A Ga atom (bonded to 4 O; 3.24 Å from the defect) at an O vacancy holding one H (charge -1; as H on metal; the missing O was bonded to 2 Ga and 1 Zn; nearest metals Zn at 1.6 Å, Ga at 1.8 Å, Ga at 1.9 Å, Zn at 3.2 Å and In at 3.3 Å) in a-InGaZnO4 was studied in HSE06 on r²SCAN geometries (remark: such values missed their lab check; a learned potential made the glass; it may ionize in a larger cell; metals trap two of the electrons, and in HSE06 such forms are almost never as stable as charge +1), where its C_Q (e²qQ/h) of ⁷¹Ga equals 20.7 MHz.